Crystal & Space group & Case & Theory & Result & measured \\
\hline
LiMgGe3N5 & Cc & non-spin-polarized & r2SCAN meta-GGA & ρ 4.72 g/cm^3; E_coh per atom 4.42 eV per atom & - \\
ThScFe2C2 & P-4m2 & - & r2SCAN meta-GGA & ρ 7.39 g/cm^3; E_coh per atom 6.03 eV per atom; N(E_F) 0.321 per eV per atom & - \\
Sr3Y2Sb4 & P-3m1 & - & r2SCAN meta-GGA & ρ 4.47 g/cm^3; formation energy ΔE_cp relative to the most competing phases 209 meV per atom; E_coh per atom 3.76 eV per atom; N(E_F) 0.43 per eV per atom & - \\
Ti10In9Ge10 & P21 & - & r2SCAN meta-GGA & ρ 6.42 g/cm^3; E_coh per atom 4.13 eV per atom; N(E_F) 0.38 per eV per atom & - \\
In2NbO3 & P21 & - & r2SCAN meta-GGA & ρ 6.24 g/cm^3; formation energy ΔE_cp relative to the most competing phases 44 meV per atom; E_coh per atom 5.21 eV per atom; N(E_F) 0.19 per eV per atom & - \\
1T-chromium ditelluride & - & - & r2SCAN+rVV10 & ρ 6.54 g/cm^3; E_coh per atom 3.28 eV per atom; N(E_F) 0.43 per eV per atom & - \\
LaFe5P3 & Cmcm & - & DFT (PBEsol) & ρ 7.21 g/cm^3; formation energy ΔE_cp relative to the most competing phases 23 meV per atom; N(E_F) 0.56 per eV per atom & - \\
CuMgFeO3 & P2/m & - & r2SCAN+U & ρ 4.96 g/cm^3; formation energy ΔE_cp relative to the most competing phases 27 meV per atom & - \\
Mo5Ga2 & Pmmm & non-spin-polarized & r2SCAN meta-GGA & ρ 9.79 g/cm^3; E_coh per atom 4.99 eV per atom; N(E_F) 0.468 per eV per atom & - \\
MnFeSe2I & P-1 & - & r2SCAN+rVV10 & ρ 5.33 g/cm^3; formation energy ΔE_cp relative to the most competing phases 78 meV per atom; E_coh per atom 3.60 eV per atom; N(E_F) 0.28 per eV per atom & - \\
BeB12N2 & R-3m & - & r2SCAN+rVV10 & ρ 2.57 g/cm^3; formation energy ΔE_cp relative to the most competing phases -74 meV per atom; E_coh per atom 6.44 eV per atom & - \\
Sn2TaO6 & P21/c & - & r2SCAN+rVV10 & ρ 7.63 g/cm^3; formation energy ΔE_cp relative to the most competing phases 2 meV per atom; E_coh per atom 5.97 eV per atom & - \\
Sc2WO5 & Pbca & - & r2SCAN meta-GGA & ρ 6.53 g/cm^3; formation energy ΔE_cp relative to the most competing phases 75 meV per atom; E_coh per atom 6.92 eV per atom; N(E_F) 0.06 per eV per atom & - \\
AgSc2O2(PO4) & P-1 & - & r2SCAN+rVV10 & ρ 4.63 g/cm^3; formation energy ΔE_cp relative to the most competing phases 93 meV per atom; E_coh per atom 6.08 eV per atom & - \\
ZrAg3Si & Cmcm & - & r2SCAN meta-GGA & ρ 8.38 g/cm^3; formation energy ΔE_cp relative to the most competing phases 62 meV per atom; E_coh per atom 4.12 eV per atom; N(E_F) 0.30 per eV per atom & - \\
GeRuSiO6 & P21/c & - & r2SCAN meta-GGA & ρ 4.54 g/cm^3; formation energy ΔE_cp relative to the most competing phases 166 meV per atom; E_coh per atom 5.39 eV per atom & - \\
WFe & Pm-3m & - & r2SCAN meta-GGA & ρ 14.60 g/cm^3; formation energy ΔE_cp relative to the most competing phases 243 meV per atom; E_coh per atom 6.07 eV per atom; N(E_F) 0.48 per eV per atom & - \\
Ca2Sb2O7 (calcium pyroantimonate) & P21 & - & r2SCAN meta-GGA & ρ 5.12 g/cm^3; formation energy ΔE_cp relative to the most competing phases 107 meV per atom; E_coh per atom 4.90 eV per atom & - \\
Mo5NiP2 & P-4 & - & r2SCAN+rVV10 & ρ 9.03 g/cm^3; formation energy ΔE_cp relative to the most competing phases 32 meV per atom; N(E_F) 0.65 per eV per atom & - \\
Ta2ON2 & Cmc21 & - & r2SCAN meta-GGA & ρ 11.81 g/cm^3; formation energy ΔE_cp relative to the most competing phases 24 meV per atom; E_coh per atom 7.49 eV per atom & - \\
ZrO2 (zirconium(IV) oxide) & P21/m & - & r2SCAN meta-GGA & ρ 5.77 g/cm^3; E_coh per atom 7.51 eV per atom & ZrO2 (phase not stated): density = 6.1 g/cm³ (structural zirconia ceramic), cohesive energy = 7.7 eV per atom (heat of atomization, solid oxide) \\
NbAl12 & Im-3 & - & r2SCAN meta-GGA & ρ 3.12 g/cm^3; formation energy ΔE_cp relative to the most competing phases 84 meV per atom; E_coh per atom 3.87 eV per atom; N(E_F) 0.54 per eV per atom & - \\
WC-type molybdenum monophosphide & - & - & r2SCAN meta-GGA & ρ 7.31 g/cm^3; E_coh per atom 5.21 eV per atom; N(E_F) 0.37 per eV per atom & density = 7.34 g/cm³ (hexagonal, 298 K) \\
SnGe5Si & I-4 & - & r2SCAN meta-GGA & ρ 5.06 g/cm^3; formation energy ΔE_cp relative to the most competing phases 30 meV per atom; E_coh per atom 3.87 eV per atom & - \\
Ni3(PO4)2 (trinickel bis(orthophosphate)) & P21/c & - & r2SCAN meta-GGA & ρ 3.97 g/cm^3; formation energy ΔE_cp relative to the most competing phases 28 meV per atom; E_coh per atom 5.21 eV per atom & - \\
T′-neodymium copper oxide & - & - & r2SCAN+U & ρ 7.21 g/cm^3 & density = 7.3 g/cm³ (tetragonal) \\
NiFe2O4 (diiron nickel tetraoxide) & Cm & - & r2SCAN+U & ρ 5.33 g/cm^3; formation energy ΔE_cp relative to the most competing phases 46 meV per atom & NiFe2O4 (spinel, Fd-3m): density = 5.268 g/cm³ \\
YBiIrSe5 & P-1 & - & r2SCAN+rVV10 & ρ 6.91 g/cm^3; formation energy ΔE_cp relative to the most competing phases 64 meV per atom; E_coh per atom 4.41 eV per atom & - \\
Ag4WTe4 & P-1 & - & r2SCAN+rVV10 & ρ 8.64 g/cm^3; formation energy ΔE_cp relative to the most competing phases 29 meV per atom; E_coh per atom 3.52 eV per atom; N(E_F) 0.15 per eV per atom & - \\
wurtzite manganous oxide & - & - & r2SCAN+U & ρ 4.43 g/cm^3 & MnO (manganosite, Fm-3m): density = 5.44 g/cm³ \\
MoSi3 & Pmma & - & r2SCAN meta-GGA & ρ 5.03 g/cm^3; formation energy ΔE_cp relative to the most competing phases 123 meV per atom; E_coh per atom 5.14 eV per atom; N(E_F) 0.13 per eV per atom & - \\
LiBi2 & C2/m & - & r2SCAN+rVV10 & ρ 8.09 g/cm^3; formation energy ΔE_cp relative to the most competing phases 119 meV per atom; E_coh per atom 2.40 eV per atom; N(E_F) 0.13 per eV per atom & - \\